DFT results

crystal; system; theory; remark; result
dissociation of adsorbed N2O into adsorbed N2 and O on PF3-precovered Ru(0001) (2.9 PF3 per nm²); 1.02 nm² cell; r2SCAN+rVV10//rev-vdW-DF2; the same calculation in rev-vdW-DF2 missed its lab check on clean surfaces' barriers; "activation barrier from the adsorbed reactant 0.14 eV; reverse activation barrier from the separately adsorbed products 3.12 eV; energy of the transition state relative to the gas-phase reactant -1.30 eV; energy of the transition state less that on the clean surface, both relative to the gas 0.15 eV"
the reaction Ir(EtCp)(cod)* → Ir(cyclo[CCH2CH2CHCHCH2CH2CH])(EtCp)* + H* on Ir(111) precovered with 3.7 CO per nm²; 1.61 nm² cell, cod: 1,5-cyclooctadiene; rev-vdW-DF2; this method missed its lab check on clean surfaces' barriers; activation barrier from the adsorbed reactant 0.52 eV
CHCHCCHCHCHCC(ads) → CHCCHCHCHCC(ads) + CH(ads) on Rh(100); -; rev-vdW-DF2; this method missed its lab check; activation barrier from the adsorbed reactant 1.17 eV
reaction Ru(EtCp)2* → Ru(EtCp)* + (EtCp)* on Al-terminated RuAl(100) precovered with 6.2 CH3 per nm²; 1.61 nm² cell; r2SCAN+rVV10//rev-vdW-DF2; "the same calculation in rev-vdW-DF2 missed its lab check on clean surfaces' barriers; only an estimate, as no saddle converged"; "activation barrier from the adsorbed reactant 2.68 eV; energy of the transition state relative to the gas-phase reactant 1.71 eV"
the reaction Mo(PhEt)2* → Mo(PhEt)* + PhEt* on Mo(321) precovered with 0.6 PhEt per nm²; 1.67 nm² cell, PhEt: ethylbenzene; rev-vdW-DF2; "this method missed its lab check on clean surfaces' barriers; an adsorbate's ring lies on the surface, and has nearly left its metal"; activation barrier from the adsorbed reactant 0.40 eV
HI* dissociation step to H* + I* on NiAl(110), Al/Ni termination, 7.5 I per nm² precoverage; 0.94 nm² cell; RPBE//rev-vdW-DF2; "the barrier may be too high, as the path starts above the reactants' lowest state; the layer rearranges into a higher form than its reference, and a lower one may exist"; "activation barrier from the adsorbed reactant 1.06 eV; energy of the transition state relative to the gas-phase reactant 1.08 eV"
bond cleavage in adsorbed MoOI2 yielding MoOI* + I* on the Mo/Si termination of tetragonal MoSi2(110); -; rev-vdW-DF2; "this method missed its lab check; the saddle has no imaginary mode on a rigid slab"; activation barrier from the adsorbed reactant 0.44 eV
dissociation step *Hf(NH3)I3 → *HfI3 + *NH3 on the (100) facet of HfN terminated by both Hf and N; -; optB88-vdW//rev-vdW-DF2; the same calculation in rev-vdW-DF2 missed its lab check; activation barrier from the adsorbed reactant 0.62 eV
reaction tmeda* → CH3N(CH2)CH2CH2N(CH3)CH3* + H* on Al-terminated Ni2Al3(10-11); tmeda: tetramethylethylenediamine; r2SCAN+rVV10//rev-vdW-DF2; the same calculation in rev-vdW-DF2 missed its lab check; "activation barrier from the adsorbed reactant 1.37 eV; energy of the transition state relative to the gas-phase reactant -0.39 eV"
the reaction Si2H6* → 2 SiH3* on Si-terminated CoSi2(111) precovered with 1.3 iPr-amd per nm²; 1.49 nm² cell, iPr-amd: N,N'-diisopropylacetamidinate; r2SCAN+rVV10//rev-vdW-DF2; the same calculation in rev-vdW-DF2 missed its lab check on clean surfaces' barriers; "activation barrier from the adsorbed reactant 0.92 eV; reverse activation barrier from the separately adsorbed products 2.62 eV; energy of the transition state relative to the gas-phase reactant 0.62 eV"
the reaction CH3CH2CH2CH3* → CH3CH2CH2CH2* + H* on Si-terminated HfSi(210) (axes b < c < a); -; optB88-vdW//rev-vdW-DF2; the same calculation in rev-vdW-DF2 missed its lab check; "activation barrier from the adsorbed reactant 1.09 eV; energy of the transition state relative to the gas-phase reactant 0.47 eV"
reaction ZrCpCl* → ZrCl* + (Cp)* on Al-terminated D023-ZrAl3(110); -; optB88-vdW//rev-vdW-DF2; "the same calculation in rev-vdW-DF2 missed its lab check; a much lower path may exist; DFT didn't follow the whole path"; activation barrier from the adsorbed reactant 1.68 eV
Si3H8(ads) → SiH3SiH2SiH2(ads) + H(ads) on acac-precovered (1.9 nm⁻²) Ni/Si-terminated NiSi(111); 1.54 nm² cell, acac: acetylacetonate; r2SCAN+rVV10//rev-vdW-DF2; "the same calculation in rev-vdW-DF2 missed its lab check on clean surfaces' barriers; an adsorbed state may be short-lived"; activation barrier from the adsorbed reactant 0.31 eV
bond scission in adsorbed Ti(CH3)Cl3 yielding Ti(CH3)Cl2* + Cl* on the Si/Ti-terminated (131) plane of the C54 polymorph of TiSi2 (Miller indices for a < b < c); -; rev-vdW-DF2; "this method missed its lab check; the barrier may be too low, as DFT didn't follow the whole path; it probably has a faster way to split"; "activation barrier from the adsorbed reactant 0.18 eV; energy of the transition state relative to the gas-phase reactant -2.97 eV"
cyclo[CH2CH2CH2CH2CH2CH2CH2CH]* → cyclo[CH2CH2CH2CH2CH2CH2CHCH]* + H* step on η2-CuAl(001) (Al/Cu termination, axes b < c < a); -; RPBE//rev-vdW-DF2; -; activation barrier from the adsorbed reactant 0.96 eV
step TaBr* → Ta* + Br* on the Al-terminated Al3Ta(110) surface with a Ta precoverage of 17.9 nm⁻²; 1.4 nm² cell; RPBE//rev-vdW-DF2; -; "activation barrier from the adsorbed reactant 0.03 eV; reverse activation barrier from the separately adsorbed products 0.30 eV; energy of the transition state less that on the clean surface, both relative to the gas -2.80 eV"